{"compound": "tetragonal Nb₄FeP", "space_group": "P4/mcc, #124", "system": "Ta-for-Nb substitution, 1 of 16 replaced", "method": "OFR2", "density of states N(E) averaged over approximately EF ± 0.4 eV [states/eV per atom]": 0.943}
{"compound": "D022 NbPd₃", "space_group": "I4/mmm, #139", "method": "r2SCAN", "density of states N(E) averaged over approximately EF ± 0.4 eV [states/eV per atom]": 0.477}
{"compound": "Sc3CoIn", "space_group": "P63/mmc", "system": "Ni substituting for Co, 1 in 6", "method": "r2SCAN", "density of states N(E) averaged over approximately EF ± 0.4 eV [states/eV per atom]": 0.773}
{"compound": "tetragonal TiAg₂", "space_group": "P4/nmm, #129", "method": "AM05", "density of states N(E) averaged over approximately EF ± 0.4 eV [states/eV per atom]": 0.534}
{"compound": "orthorhombic Mg₂La₃Au₃Sn", "space_group": "Amm2, #38", "system": "Zn-for-Mg substitution, 1 of 8 replaced", "method": "HSE06", "density of states N(E) averaged over approximately EF ± 0.4 eV [states/eV per atom]": 0.514}
{"compound": "PdAg15", "space_group": "P-6m2", "system": "neutral Ag vacancy (site 1 of 5), 32-atom cell", "method": "rMS-RPBEl", "density of states N(E) averaged over approximately EF ± 0.4 eV [states/eV per atom]": 0.305}
{"compound": "NbWS₃Se", "system": "Br-for-Se substitution in a sheet, 1 of 6 replaced", "method": "r2SCAN", "density of states N(E) averaged over approximately EF ± 0.4 eV [states/eV per atom]": 0.363}
{"compound": "rhombohedral Co₂PtNiAl₄", "space_group": "R3̄m, #166", "system": "neutral Al-on-Pt antisite defect, simulation box of 32 atoms", "method": "PBEsol", "density of states N(E) averaged over approximately EF ± 0.4 eV [states/eV per atom]": 0.575, "DOS spin polarization near EF [%]": -3.86, "largest local magnetic moment (spin contribution) [μB]": 0.220}
{"compound": "tetragonal Hf₂FeIr₂CoGa₂", "space_group": "P4̄m2, #115", "method": "r2SCAN", "remark": "doubtful", "density of states N(E) averaged over approximately EF ± 0.4 eV [states/eV per atom]": 0.279, "DOS spin polarization near EF [%]": 4.51, "largest local magnetic moment (spin contribution) [μB]": 1.412}
{"compound": "monoclinic BaCa₂Al", "space_group": "P2₁/m, #11", "method": "r²SCAN+rVV10", "density of states N(E) averaged over approximately EF ± 0.4 eV [states/eV per atom]": 0.891}
{"compound": "Ruddlesden–Popper Sr₄Cr₃O₁₀", "system": "N-for-O substitution (site 2 of 4), 10% N doping", "method": "r2SCAN", "remark": "not the ground state; doubtful", "density of states N(E) averaged over approximately EF ± 0.4 eV [states/eV per atom]": 0.313, "DOS spin polarization near EF [%]": 99.88, "total magnetic moment per cell [μB]": 5}
{"compound": "orthorhombic PuReB₂", "space_group": "Pnma, #62", "system": "neutral Re vacancy, simulation box of 32 atoms", "method": "PBEsol", "density of states N(E) averaged over approximately EF ± 0.4 eV [states/eV per atom]": 1.337, "DOS spin polarization near EF [%]": 0.70, "total magnetic moment per cell [μB]": 0.210, "largest local magnetic moment (spin contribution) [μB]": 4.219}
{"compound": "SnGe6", "space_group": "Imm2", "method": "HSE06", "density of states N(E) averaged over approximately EF ± 0.4 eV [states/eV per atom]": 0.016}
{"compound": "monoclinic Ba₃Zn₄Ga₂", "space_group": "C2/m, #12", "system": "neutral Ga vacancy, simulation box of 27 atoms", "method": "BEEF-vdW", "density of states N(E) averaged over approximately EF ± 0.4 eV [states/eV per atom]": 0.865}
{"compound": "B2 TiRu", "space_group": "Pm3̄m, #221", "system": "La-for-Ti substitution, 6.25% La doping", "method": "PBEsol", "density of states N(E) averaged over approximately EF ± 0.4 eV [states/eV per atom]": 0.390}
{"compound": "A15 V3Ir", "space_group": "Pm-3n", "system": "Ru substituting for Ir, 1 in 8", "method": "PBEsol", "density of states N(E) averaged over approximately EF ± 0.4 eV [states/eV per atom]": 0.806}